compound & symmetry & system & functional & mean radial shift ⟨Δr⟩ of the defect's first neighbours (negative if inward) [angstrom] & maximum displacement of a host atom from its unrelaxed position [angstrom] \\
\hline
Hf5Ga2N3 & R-3m & neutral missing Hf atom (v_Hf) (site 3 of 3), cell size N_atoms = 40 & r²SCAN & 0.056 & 0.138 \\
CdZn3Se2Te2 & Pmm2 & neutral missing Zn atom (v_Zn) (next to 4 Se), cell size N_atoms = 32 & r²SCAN & -0.034 & 0.128 \\
TiV2Si6 & C222 & neutral Si vacancy (next to 5 Si, 3 Ti and 2 V), 36-atom cell & r²SCAN & -0.006 & 0.083 \\
Ti2TaMo2 & R-3m & neutral Ta-on-Ti antisite, 35-atom cell & r²SCAN & 0.007 & 0.015 \\
Ca2VMnO7 & Cm & neutral missing O atom (Va_O) (site 5 of 5), cell size N_atoms = 33 & HSE06 & 0.166 & 0.762 \\
La2CuAl3 & P6_3/mmc & neutral missing Cu atom (v_Cu), cell size N_atoms = 36 & r²SCAN & 0.086 & 0.090 \\
Sr2RuRhGe2 & P-4m2 & neutral antisite Rh on the Ge sublattice (Rh_Ge), cell size N_atoms = 24 & r²SCAN & -0.005 & 0.110 \\
WPt5 & Cmmm & neutral missing W atom (v_W), cell size N_atoms = 36 & r²SCAN & -0.004 & 0.083 \\
TaNb7AsP7 & P2 & neutral Nb vacancy (site 1 of 5), 32-atom cell & r²SCAN & -0.001 & 0.064 \\
Ta2WSi2 & P4/mbm & neutral Ta vacancy, 30-atom cell & r²SCAN & -0.169 & 0.240 \\
Mg5Zn3O8 & Pm & neutral O vacancy (site 5 of 8), 32-atom cell & r²SCAN & 0.015 & 0.019 \\
Si4CGe3 & Pmm2 & neutral missing Si atom (v_Si) (next to 4 Ge), cell size N_atoms = 32 & r²SCAN & -0.301 & 0.416 \\
In2Ga3P4Sb & P1 & neutral missing P atom (v_P) (site 2 of 4), cell size N_atoms = 30 & r²SCAN & -0.115 & 0.799 \\
Y2ScInN4 & Cmmm & neutral In vacancy, 32-atom cell & r²SCAN & 0.188 & 0.190 \\
ScTi2InC & P4/mmm & neutral missing C atom (v_C), cell size N_atoms = 30 & r²SCAN & 0.009 & 0.020 \\
Au12In3Bi & Amm2 & neutral Au vacancy (site 3 of 7), 32-atom cell & r²SCAN & -0.071 & 0.195 \\